First-principles data

We ran r²SCAN on CaCu5-type SrCu5 (remark: not checked against measurements) and found that its Fermi surface area (both spin channels included) is 28.5 Å⁻², its ⟨v_F⟩ is 7.58 ×10⁵ m/s and its density of states at the Fermi level is 0.463 states/(eV atom).
When B2 ScAg is calculated with r2SCAN with spin–orbit coupling (remark: not checked against measurements), the Fermi surface area (both spin channels included) is 30.7 Å⁻², the ⟨v_F⟩ is 5.78 ×10⁵ m/s and the density of states at the Fermi level is 0.689 states/(eV atom).
When B2 Lu1 Ru3 [#191] is calculated with LAK (remark: not checked against measurements; the lattice has imaginary phonons at 295 K in one or more functionals), the Fermi surface area (both spin channels included) is 27.3 Å⁻², the ⟨v_F⟩ is 4.54 ×10⁵ m/s and the density of states at the Fermi level is 0.597 states/(eV atom).
When C54 titanium disilicide [#70] (cell axes in order of increasing length a, b, c) is calculated with TASK (remark: not checked against measurements), the Fermi surface area (both spin channels included) is 25.2 Å⁻², the ⟨v_F⟩ is 7.50 ×10⁵ m/s and the density of states at the Fermi level is 0.329 states/(eV atom).
We ran r²SCAN on Ru2 Sc1 [#194] (remark: not checked against measurements) and found that its Fermi surface area (both spin channels included) is 30.2 Å⁻², its ⟨v_F⟩ is 3.47 ×10⁵ m/s and its density of states at the Fermi level is 1.03 states/(eV atom).
We ran GGA-PBEsol on YIr2Si2 [I4/mmm] (remark: not checked against measurements) and found that its Fermi surface area (both spin channels included) is 19.1 Å⁻², its ⟨v_F⟩ is 6.48 ×10⁵ m/s and its density of states at the Fermi level is 0.405 states/(eV atom).
When titanium silicocarbide MAX phase is calculated with LAK (remark: not checked against measurements), the Fermi surface area (both spin channels included) is 20.6 Å⁻², the ⟨v_F⟩ is 5.80 ×10⁵ m/s and the density of states at the Fermi level is 0.356 states/(eV atom).
When Rh2 Si1 [#62] is calculated with HSE (remark: not checked against measurements; this method has a lower state, which isn't used), the Fermi surface area (both spin channels included) is 19.0 Å⁻², the ⟨v_F⟩ is 3.58 ×10⁵ m/s and the density of states at the Fermi level is 0.512 states/(eV atom).
We ran r2SCAN with spin–orbit coupling on Pd3In [Pm-3m] (remark: not checked against measurements) and found that its Fermi surface area (both spin channels included) is 29.9 Å⁻², its ⟨v_F⟩ is 5.66 ×10⁵ m/s and its density of states at the Fermi level is 0.741 states/(eV atom).
When Au2 Y1 [#139] is calculated with r2SCAN with spin–orbit coupling (remark: not checked against measurements), the Fermi surface area (both spin channels included) is 18.8 Å⁻², the ⟨v_F⟩ is 7.58 ×10⁵ m/s and the density of states at the Fermi level is 0.346 states/(eV atom).
We ran r²SCAN on MnP-type iridium monosilicide [#62] (remark: not checked against measurements; the lattice has imaginary phonons at 295 K in one or more functionals) and found that its Fermi surface area (both spin channels included) is 18.1 Å⁻², its ⟨v_F⟩ is 5.06 ×10⁵ m/s and its density of states at the Fermi level is 0.327 states/(eV atom).
When PdAl [P213] is calculated with RPBE (remark: not checked against measurements), the Fermi surface area (both spin channels included) is 17.2 Å⁻², the ⟨v_F⟩ is 6.42 ×10⁵ m/s and the density of states at the Fermi level is 0.276 states/(eV atom).
We ran r2SCAN with spin–orbit coupling on Heusler Cu2ZrAl [#225] (remark: not checked against measurements) and found that its Fermi surface area (both spin channels included) is 24.8 Å⁻², its ⟨v_F⟩ is 7.54 ×10⁵ m/s and its density of states at the Fermi level is 0.306 states/(eV atom).
We ran HSE on La1 Rh3 Si2 [#191] (remark: not checked against measurements; the lattice has imaginary phonons at 295 K in one or more functionals) and found that its Fermi surface area (both spin channels included) is 16.1 Å⁻², its ⟨v_F⟩ is 9.83 ×10⁵ m/s and its density of states at the Fermi level is 0.178 states/(eV atom).
When Pd2 Si2 Y1 [#139] is calculated with r2SCAN with spin–orbit coupling (remark: not checked against measurements), the Fermi surface area (both spin channels included) is 27.0 Å⁻², the ⟨v_F⟩ is 7.04 ×10⁵ m/s and the density of states at the Fermi level is 0.420 states/(eV atom).
When C2 Lu1 Ni1 [#38] is calculated with TASK (remark: not checked against measurements; the lattice has imaginary phonons at 295 K in one or more functionals), the Fermi surface area (both spin channels included) is 14.7 Å⁻², the ⟨v_F⟩ is 5.34 ×10⁵ m/s and the density of states at the Fermi level is 0.209 states/(eV atom).
We ran TASK on δ-AuSn [P63/mmc] (remark: not checked against measurements) and found that its Fermi surface area (both spin channels included) is 27.6 Å⁻², its ⟨v_F⟩ is 13.5 ×10⁵ m/s and its density of states at the Fermi level is 0.302 states/(eV atom).
When Cu2Cd Laves phase [#194] is calculated with GGA-PBEsol (remark: not checked against measurements), the Fermi surface area (both spin channels included) is 32.8 Å⁻², the ⟨v_F⟩ is 9.06 ×10⁵ m/s and the density of states at the Fermi level is 0.355 states/(eV atom).
When β-MgPd3 [Pm-3m] is calculated with r2SCAN with spin–orbit coupling (remark: not checked against measurements), the Fermi surface area (both spin channels included) is 36.2 Å⁻², the ⟨v_F⟩ is 5.89 ×10⁵ m/s and the density of states at the Fermi level is 0.904 states/(eV atom).
We ran RPBE on CrB-type scandium monosilicide (remark: not checked against measurements) and found that its Fermi surface area (both spin channels included) is 20.2 Å⁻², its ⟨v_F⟩ is 4.48 ×10⁵ m/s and its density of states at the Fermi level is 0.546 states/(eV atom).
We ran RPBE on B2 ScRu [#221] (remark: not checked against measurements) and found that its Fermi surface area (both spin channels included) is 47.4 Å⁻², its ⟨v_F⟩ is 6.80 ×10⁵ m/s and its density of states at the Fermi level is 0.967 states/(eV atom).
When Heusler MgNi2In is calculated with GGA-PBEsol (remark: not checked against measurements), the Fermi surface area (both spin channels included) is 40.9 Å⁻², the ⟨v_F⟩ is 6.68 ×10⁵ m/s and the density of states at the Fermi level is 0.559 states/(eV atom).
We ran TASK on Hf1 Ni2 Si2 [#139] (remark: not checked against measurements) and found that its Fermi surface area (both spin channels included) is 31.2 Å⁻², its ⟨v_F⟩ is 6.38 ×10⁵ m/s and its density of states at the Fermi level is 0.434 states/(eV atom).
When Pt7Cu [Fm-3m] is calculated with HSE (remark: not checked against measurements; this method has a lower state, which isn't used), the Fermi surface area (both spin channels included) is 54.8 Å⁻², the ⟨v_F⟩ is 6.74 ×10⁵ m/s and the density of states at the Fermi level is 0.990 states/(eV atom).
When AuAl [P21/m] is calculated with HSE (remark: not checked against measurements), the Fermi surface area (both spin channels included) is 22.3 Å⁻², the ⟨v_F⟩ is 12.8 ×10⁵ m/s and the density of states at the Fermi level is 0.195 states/(eV atom).
When Cd3 In1 [#221] is calculated with r2SCAN with spin–orbit coupling (remark: not checked against measurements; the lattice has imaginary phonons at 295 K in one or more functionals), the Fermi surface area (both spin channels included) is 35.3 Å⁻², the ⟨v_F⟩ is 15.7 ×10⁵ m/s and the density of states at the Fermi level is 0.325 states/(eV atom).
When Ni3 Sn1 [#59] (cell chosen so that a < b) is calculated with LAK (remark: not checked against measurements), the Fermi surface area (both spin channels included) is 29.8 Å⁻², the ⟨v_F⟩ is 4.25 ×10⁵ m/s and the density of states at the Fermi level is 0.574 states/(eV atom).
When tetragonal TaNi3 is calculated with RPBE (remark: not checked against measurements), the Fermi surface area (both spin channels included) is 22.1 Å⁻², the ⟨v_F⟩ is 4.74 ×10⁵ m/s and the density of states at the Fermi level is 0.404 states/(eV atom).
When B2 MgAg [#221] is calculated with GGA-PBEsol (remark: not checked against measurements), the Fermi surface area (both spin channels included) is 33.7 Å⁻², the ⟨v_F⟩ is 13.5 ×10⁵ m/s and the density of states at the Fermi level is 0.282 states/(eV atom).
We ran r2SCAN with spin–orbit coupling on CaCu2Si2 [I4/mmm] (remark: not checked against measurements) and found that its Fermi surface area (both spin channels included) is 24.8 Å⁻², its ⟨v_F⟩ is 8.80 ×10⁵ m/s and its density of states at the Fermi level is 0.287 states/(eV atom).
We ran TASK on hafnium lead carbide MAX phase (remark: not checked against measurements) and found that its Fermi surface area (both spin channels included) is 23.4 Å⁻², its ⟨v_F⟩ is 8.33 ×10⁵ m/s and its density of states at the Fermi level is 0.349 states/(eV atom).
We ran HSE on Ga1 Li2 Pt1 [#216] (remark: not checked against measurements) and found that its Fermi surface area (both spin channels included) is 36.0 Å⁻², its ⟨v_F⟩ is 11.3 ×10⁵ m/s and its density of states at the Fermi level is 0.293 states/(eV atom).